{"formula": "In2 Mn1 Zr6", "sg": "P-62m", "xc": "r2SCAN-L", "volume [Å³ per atom]": 21.6}
{"formula": "Al3 Ge2 Ni1 Y3", "sg": "P31m", "xc": "HSE06", "density of states within about 0.4 eV of the Fermi level [states/eV per atom]": 0.379}